Crystal & Case & Functional & Remark & Result \\
\hline
a shorted capacitor of polar (Pca21) Hf0.5Zr0.5O2 (001) between Ti-ended TiN(111) electrodes & 8 cation planes thick, ordered alloy, rock-salt TiN strained to fit the film, abrupt single-domain model, polarization counted from cubic fluorite, with 1/2 O added for each outermost cation at its top interface, polarized toward the top interface & TASK on r2SCAN+rVV10 geometries & not checked against measurements & out-of-plane electric field in the film (negative if it opposes the polarization) -3.1 MV/cm \\
a shorted capacitor of tetragonal (P42/nmc) HfO2 (100) between Rh(110) electrodes & 8 cation planes thick, clamped to the polar phase's lattice, pseudocubic indices, fourfold axis in the plane along the polar phase's long axis, fcc Rh strained to fit the film, abrupt single-domain model & r2SCAN+rVV10 & not checked against measurements & out-of-plane electric field in the film (magnitude) 1.0 MV/cm \\
short-circuited Pt(111)/Hf0.5Zr0.5O2(111)/Pt(111) capacitor with the film in the ferroelectric Pca2_1 phase & 6 cation planes thick, ordered alloy, fcc Pt strained to fit the film, abrupt single-domain model, polarization counted from cubic fluorite, with 1/2 O added and 1/2 H added for each outermost cation at its top interface, polarized away from the top interface & PBEsol on r2SCAN+rVV10 geometries & not checked against measurements; an electrode reconstructed & out-of-plane electric field in the film (negative if it opposes the polarization) -3.4 MV/cm \\
a shorted capacitor of polar (Pca21) Hf0.5Zr0.5O2 (001) between Mo(110) electrodes & 8 cation planes thick, ordered alloy, bcc Mo strained to fit the film, abrupt single-domain model, polarization counted from cubic fluorite, with Pt in place of the metal of the electrode's first plane at its top interface, polarized away from the top interface & LDA on r2SCAN+rVV10 geometries & not checked against measurements; an electrode reconstructed & out-of-plane electric field in the film (negative if it opposes the polarization) -3.9 MV/cm \\
short-circuited W(110)/ZrO2(001)/W(110) capacitor with a polar Pca2_1 film & 8 cation planes thick, bcc W strained to fit the film, abrupt single-domain model, polarization counted from cubic fluorite, with 1/2 H added for each outermost cation at its top interface, polarized away from the top interface & TASK on r2SCAN+rVV10 geometries & not checked against measurements & out-of-plane electric field in the film (negative if it opposes the polarization) 2.2 MV/cm \\